First-principles data

With r2SCAN, we obtain for Ni2 Sc1 Sn1 in P6_3/mmc, No. 194 a Fermi-level DOS including spin-orbit effects of 0.57 per eV per atom. With r2SCAN, we obtain for La2 Pt3 in Cmce, No. 64 a Fermi-level DOS including spin-orbit effects of 0.43 per eV per atom and a SOC-corrected cohesive energy of 5.77 eV/atom. With r2SCAN, we obtain for Ge2 Sn2 Sr3 in Immm, No. 71 a Fermi-level DOS including spin-orbit effects of 0.43 per eV per atom. Calculations on Au2 Sn2 Y1 in P2_1/m, No. 11 with r2SCAN yield a Fermi-level DOS including spin-orbit effects of 0.29 per eV per atom. Calculations on As1 Pd5 Pt1 in P4/mmm, No. 123 with r2SCAN yield a Fermi-level DOS including spin-orbit effects of 0.61 per eV per atom. With r2SCAN, we obtain for Bi1 Ga1 In4 in P4/mmm, No. 123 a Fermi-level DOS including spin-orbit effects of 0.42 per eV per atom. Calculations on F6 Hg1 Zn1 in P-1, No. 2 with r2SCAN yield a Fermi-level DOS including spin-orbit effects of 0.17 per eV per atom. With r2SCAN+rVV10, we obtain for platinum ditelluride in R-3m, No. 166 a Fermi-level DOS including spin-orbit effects of 0.28 per eV per atom. With r2SCAN, we obtain for Au3 Ba3 O1 in C2/m, No. 12 a Fermi-level DOS including spin-orbit effects of 0.58 per eV per atom. With r2SCAN, we obtain for Al2 Au4 La1 Sc1 in R-3m, No. 166 a Fermi-level DOS including spin-orbit effects of 0.48 per eV per atom. With r2SCAN, we obtain for Bi1 C2 In1 Nb4 in P-6m2, No. 187 a Fermi-level DOS including spin-orbit effects of 0.42 per eV per atom. Calculations on Rh1 Si1 Ta1 in Pnma, No. 62 with r2SCAN yield a Fermi-level DOS including spin-orbit effects of 0.18 per eV per atom and a SOC-corrected cohesive energy of 6.69 eV/atom. With r2SCAN, we obtain for Mg5MnAu6 in Immm a Fermi-level DOS including spin-orbit effects of 0.29 per eV per atom. Calculations on Co1 Mn1 Pt1 Zn1 in F-43m, No. 216 with r2SCAN yield a Fermi-level DOS including spin-orbit effects of 0.31 per eV per atom and a SOC-corrected cohesive energy of 3.98 eV/atom. Calculations on Ge4 Hf3 Ni4 in Immm, No. 71 with r2SCAN yield a Fermi-level DOS including spin-orbit effects of 0.31 per eV per atom. With r2SCAN, we obtain for La1 Pt2 Zn3 in P6/mmm, No. 191 a Fermi-level DOS including spin-orbit effects of 0.44 per eV per atom and a SOC-corrected cohesive energy of 3.85 eV/atom. With r2SCAN, we obtain for Al4 Ni15 Sb1 in P4/mmm, No. 123 a Fermi-level DOS including spin-orbit effects of 0.53 per eV per atom. With r2SCAN, we obtain for Au1 Ga3 Y2 in Fmmm, No. 69 a Fermi-level DOS including spin-orbit effects of 0.44 per eV per atom. With r2SCAN, we obtain for Mg5Pd4Sn in P4/mmm a Fermi-level DOS including spin-orbit effects of 0.33 per eV per atom. Calculations on Eu3 O6 Re1 in P2_1/c, No. 14 with r2SCAN yield a Fermi-level DOS including spin-orbit effects of 0.95 per eV per atom. With r2SCAN, we obtain for TbIrSi3 in I4mm a Fermi-level DOS including spin-orbit effects of 0.24 per eV per atom. With r2SCAN, we obtain for Y6SbAs2S3 in C2/m a Fermi-level DOS including spin-orbit effects of 0.33 per eV per atom. Calculations on Cr1 Te2 Zr6 in P-62m, No. 189 with r2SCAN yield a Fermi-level DOS including spin-orbit effects of 0.67 per eV per atom. With r2SCAN, we obtain for HfNbNi6 in P-6m2 a Fermi-level DOS including spin-orbit effects of 0.52 per eV per atom and a SOC-corrected cohesive energy of 5.35 eV/atom.